DFT results

Calculations on trigonal ZrSrTeO6(2-1-12) surface in P312, No. 149 with DFT-r2SCAN yield a specific surface energy of 0.98 J/m2.